{"compound": "TaMo3Se7Te", "space_group": "P3m1", "system": "at 4.5 GPa", "method": "r2SCAN+D3(BJ)", "mean atomic volume [Å³ per atom]": 19.8}
{"compound": "rhombohedral Ba1 O8 S2 Sr1", "space_group": "R-3", "method": "PBEsol0+SOC", "lowest Γ-point phonon frequency excluding acoustic modes (imaginary reported as negative) [cm^-1]": 69.55}
{"compound": "orthorhombic Ag1 Ni1 Y2", "space_group": "Amm2", "system": "with the lattice vectors of Y2PtAg", "method": "BLYP", "density of states N(E) averaged over approximately EF ± 0.2 eV [states/eV per atom]": 0.745, "Fermi velocity averaged over the Fermi surface [10⁵ m/s]": 3.919}
{"compound": "rhombohedral Ca2 Cl6 Cs1 In1", "space_group": "R3", "method": "MACE-MPA-0 (machine-learned potential)", "lowest Γ-point phonon frequency excluding acoustic modes (imaginary reported as negative) [cm^-1]": 32.79}
{"compound": "Ni4CuAl3", "space_group": "P4/mmm", "method": "DFT-r2SCAN", "resistivity ρ at 300 K [μΩ·cm]": 7.0}
{"compound": "rhombohedral Cu1 La1 Pd1 Zn1", "space_group": "R3m", "system": "-2.4% (11-20) biaxial strain", "method": "DFT-HSE06", "remark": "without LO-TO splitting", "ω_max(Γ) [cm^-1]": 200}
{"compound": "monoclinic Ag1 Pd1 Zn3", "space_group": "C2/c", "system": "P = 7.5 GPa", "method": "DFT-r2SCAN", "lowest Γ-point phonon frequency excluding acoustic modes (imaginary reported as negative) [cm^-1]": 52.01}
{"compound": "rhombohedral Cd1 Mg3 S3 Te1", "space_group": "R3m", "system": "-0.5% strain applied along the [11-20] axis", "method": "MS2", "calculated minimum direct band gap [eV]": 2.035}